Computed values

With PBEsol, we obtain for an ultrathin sheet of TaWS3Se (-2% uniaxial strain in its plane, at right angles to a shortest lattice vector) an average DOS within approximately ±0.2 eV of the Fermi level of 0.510 states/eV per atom, an energy difference ΔE with respect to the unstrained lattice of 4.653 meV per atom and a uniaxial stress as force per unit width (positive for tension) of -2.384 N/m. Calculations on VS2 in P-3m1, No. 164 with TPSS yield an average DOS within approximately ±0.2 eV of the Fermi level of 0.694 states/eV per atom and a ⟨vF⟩ of 3.373 10⁵ m/s. With LDA (VWN), we obtain for RuPd2Co3Si3 in Amm2 an average DOS within approximately ±0.2 eV of the Fermi level of 1.004 states/eV per atom and a maximum local spin moment of 0.002 Bohr magnetons. Calculations on PbSiGe6 in Amm2, No. 38 (-1.6% uniaxial strain along [010]) with SCAN (remark: doubtful: the k-mesh, or the interpolation on it, may be too coarse) yield an average DOS within approximately ±0.2 eV of the Fermi level of 0.061 states/eV per atom. Calculations on TaSnS2 in P63/mmc, No. 194 (+2% biaxial strain in the (0001) plane, other dimensions held) with PBEsol yield an average DOS within approximately ±0.2 eV of the Fermi level of 0.297 states/eV per atom, an energy difference ΔE with respect to the unstrained lattice of 9.940 meV per atom and a half-trace of the in-plane stress tensor (compression negative) of 3.877 GPa. With LAK, we obtain for NiRh2 in I4/mmm, No. 139 an average DOS within approximately ±0.2 eV of the Fermi level of 1.465 states/eV per atom and a ⟨vF⟩ of 3.992 10⁵ m/s. With PBE, we obtain for PtAgSn2 in P-3m1, No. 164 (on the lattice of PtCuSn2) an average DOS within approximately ±0.2 eV of the Fermi level of 0.406 states/eV per atom and a ⟨vF⟩ of 8.353 10⁵ m/s. Calculations on W2SiN in P4/mmm, No. 123 (on the lattice of Nb2SiN) with TPSS yield an average DOS within approximately ±0.2 eV of the Fermi level of 0.903 states/eV per atom and a ⟨vF⟩ of 3.761 10⁵ m/s. Calculations on W3Re in Pm-3n, No. 223 (-1.5% biaxial strain in the (001) plane) with PBEsol yield an average DOS within approximately ±0.2 eV of the Fermi level of 0.809 states/eV per atom, an energy difference ΔE with respect to the unstrained lattice of 15.78 meV per atom and a half-trace of the in-plane stress tensor (compression negative) of -11.23 GPa. Calculations on GeNbO3 in Amm2, No. 38 with AM05 yield an average DOS within approximately ±0.2 eV of the Fermi level of 0.362 states/eV per atom. Calculations on Si4CGe3 in Amm2, No. 38 (+1.6% uniaxial strain along [010], other dimensions held) with GFN1-xTB (tight binding) yield an average DOS within approximately ±0.2 eV of the Fermi level of 0.153 states/eV per atom, an energy difference ΔE with respect to the unstrained lattice of 2.417 meV per atom and an applied uniaxial stress (σ > 0 for tension) of 2.476 GPa. With PBE, we obtain for hexagonal FeGe in P6/mmm, No. 191 an average DOS within approximately ±0.2 eV of the Fermi level of 0.706 states/eV per atom, a spin polarization around the Fermi energy of -41.89 % and a maximum local spin moment of 1.536 Bohr magnetons. Experimentally, it has an ordered moment of 1.67 μB (hexagonal, for Fe, 4.2 K). Calculations on fcc W with PBEsol yield an average DOS within approximately ±0.2 eV of the Fermi level of 1.251 states/eV per atom and a ⟨vF⟩ of 5.016 10⁵ m/s. Calculations on IrSe2 in P42/mnm with PBEsol yield an average DOS within approximately ±0.2 eV of the Fermi level of 1.133 states/eV per atom. Calculations on MgAl2As2 in R-3m, No. 166 with PBEsol yield an average DOS within approximately ±0.2 eV of the Fermi level of 0.058 states/eV per atom. Calculations on epsilon-Ag3Sn in Pmmn, No. 59 (+0.8% biaxial strain in the (010) plane) with PBEsol yield an average DOS within approximately ±0.2 eV of the Fermi level of 0.281 states/eV per atom. With PBE, we obtain for CuWMoAl in F-43m, No. 216 (on the lattice of TiWMoAl) an average DOS within approximately ±0.2 eV of the Fermi level of 0.572 states/eV per atom, a ⟨vF⟩ of 4.967 10⁵ m/s, a Drude plasma energy ħω_p averaged over directions of 5.065 eV and a mean ρ0 × λ over crystal directions of 10.28 10⁻¹⁶ Ω m². Calculations on NiCu in P-6m2, No. 187 (-1% biaxial strain in the (0001) plane) with PBE (remark: doubtful) yield an average DOS within approximately ±0.2 eV of the Fermi level of 1.217 states/eV per atom. With r²SCAN, we obtain for Mn2NiCuSb2 in R3m, No. 160 an average DOS within approximately ±0.2 eV of the Fermi level of 0.189 states/eV per atom, a spin polarization around the Fermi energy of 67.51 % and a maximum local spin moment of 4.143 Bohr magnetons. Calculations on PtPd5Si3 in Amm2, No. 38 (+2.25% uniaxial strain along [001], other dimensions held) with PBE yield an average DOS within approximately ±0.2 eV of the Fermi level of 0.210 states/eV per atom, an energy difference ΔE with respect to the unstrained lattice of 4.827 meV per atom and an applied uniaxial stress (σ > 0 for tension) of 4.574 GPa. Calculations on CdSiSb2 in P4/mmm with PBE yield an average DOS within approximately ±0.2 eV of the Fermi level of 0.474 states/eV per atom. Calculations on RuIrGeSi in P4mm, No. 99 (+0.5% biaxial strain in the (001) plane) with optB88-vdW yield an average DOS within approximately ±0.2 eV of the Fermi level of 0.570 states/eV per atom, a ⟨vF⟩ of 4.230 10⁵ m/s, an energy difference ΔE with respect to the unstrained lattice of 0.875 meV per atom and a half-trace of the in-plane stress tensor (compression negative) of 1.505 GPa. Calculations on CuFeP in P-62m, No. 189 (at 6 GPa) with vdW-DF yield an average DOS within approximately ±0.2 eV of the Fermi level of 0.509 states/eV per atom, a spin polarization around the Fermi energy of 9.11 % and a maximum local spin moment of 1.856 Bohr magnetons. With PBE, we obtain for Ni2InSb in Pmma, No. 51 (+1% uniaxial strain along [001]) an average DOS within approximately ±0.2 eV of the Fermi level of 0.465 states/eV per atom, an energy difference ΔE with respect to the unstrained lattice of 0.614 meV per atom and an applied uniaxial stress (σ > 0 for tension) of 1.021 GPa.